{"compound": "CrIn₂Na₃O₆", "space_group": "#12", "method": "r2SCAN+U", "b-axis hole mass mh,b [m₀]": 2.9, "mh* (4° from a) [m₀]": 7.6}
{"compound": "In₂ScTlCl₆", "space_group": "#148", "method": "r2SCAN+rVV10", "hole effective mass in the ab plane [m₀]": 3.5, "hole effective mass along c [m₀]": 3.2}
{"compound": "RbYbS₂O₈", "space_group": "#13", "method": "DFT (r2SCAN)", "hole effective mass along c [m₀]": 8.7, "b-axis hole mass mh,b [m₀]": 27}
{"compound": "Tc₂VO₈", "space_group": "#12", "method": "r2SCAN+rVV10", "b-axis hole mass mh,b [m₀]": 0.39, "mh* (14° from a) [m₀]": 6.8, "mh at 14° to the (001) plane normal [m₀]": 37}
{"compound": "SnBiNa₂Br₈", "space_group": "#10", "method": "r2SCAN+rVV10", "hole mass 2° off [101] [m₀]": 1.2, "b-axis hole mass mh,b [m₀]": 6.3, "hole effective mass along [101̄] [m₀]": 8.5}
{"compound": "PbGeP₂O₈", "space_group": "#12", "method": "DFT (r2SCAN)", "b-axis hole mass mh,b [m₀]": 1.2, "hole mass 15° off [101̄] [m₀]": 1.4, "hole mass 12° off [101] [m₀]": 15}
{"compound": "V₄SrNa₂O₁₂", "space_group": "#125", "method": "DFT (r2SCAN)", "hole effective mass in the ab plane [m₀]": 11, "hole effective mass along c [m₀]": 2.2}
{"compound": "PaI₄F", "space_group": "#87", "method": "r2SCAN+rVV10", "hole effective mass in the ab plane [m₀]": 2.5, "hole effective mass along c [m₀]": 7.6}
{"compound": "NbKCsCl₆", "space_group": "#163", "method": "r2SCAN+rVV10", "hole effective mass in the ab plane [m₀]": 13, "hole effective mass along c [m₀]": 8.4}
{"compound": "Ti₁₃O₂₂", "space_group": "#2", "method": "r2SCAN+U", "hole mass 13° off [111̄] [m₀]": 33, "hole effective mass mh* at 18° from the b* axis [m₀]": 47}
{"compound": "(C₄H₄N₂)(C₂I₂F₄)", "space_group": "#2", "method": "r2SCAN+rVV10", "hole mass 4° off [111̄] [m₀]": 0.57, "hole mass 7° off [11̄0] [m₀]": 11, "hole mass 8° off [111] [m₀]": 20}
{"compound": "Co₃O₅B ludwigite", "method": "r2SCAN+U", "b-axis hole mass mh,b [m₀]": 1.4, "a-axis hole effective mass [m₀]": 1.8, "hole effective mass along c [m₀]": 3.2}